Compound, Case, Theory, Remark, Result
Ga dangling bond (backed by two As and one O) with Si in place of the Ga near the interface of Al2O3 on Ga-terminated GaAs(001), "interface 2: GaAs(001)/Al₂O₃, lower GaAs face, cation termination, 0.5 Å into GaAs", r2SCAN, one site in one model; one charge is only metastable; includes a wider rearrangement of the stack; the same calculation in HSE06 missed its lab check, 0/-1 trap level above the GaAs valence band edge 2.04 eV; -1/-2 trap level above the GaAs valence band edge 1.10 eV
near-interface H interstitial at HfO₂ on GaAs(110), "0.0 Å into the GaAs from interface 2, the lower (110) face of GaAs against HfO2, bonded to 1 H at charge +1, bonded to 1 Hf at charge -1", r2SCAN, one site in one model; one charge is only metastable; the defect moves or rebonds away from this site; the same calculation in HSE06 missed its lab check, +1/0 trap level above the GaAs valence band edge 0.97 eV
As vacancy near the heterointerface of Al₀.₂₅Ga₀.₇₅As grown pseudomorphically on GaAs(001), "in the Al₀.₂₅Ga₀.₇₅As, 7.8 Å away from interface 2, site bonded to 1 aluminum and 3 gallium atoms", HISS, one site in one model; the same calculation in HSE06 missed its lab check, +3/+1 trap level above the GaAs valence band edge 0.09 eV; +1/-1 trap level above the GaAs valence band edge 0.94 eV
interstitial H near the interface of pseudomorphic In0.5Ga0.5P on GaAs(001), "0.4 Å into the GaAs from interface 1, bonded to 1 P at charge +1, bonded to 1 Ga at charge -1", HSE06, one site in one model; a metastable level; its depth differs with its charge; this method missed its lab check, 0/-1 trap level above the GaAs valence band edge 0.50 eV; conduction band minimum of GaAs minus the (0/-1) charge transition level 0.74 eV; 0/-1 trap level above the In₀.₅Ga₀.₅P valence band edge 0.86 eV; conduction band minimum of In₀.₅Ga₀.₅P minus the (0/-1) charge transition level 0.90 eV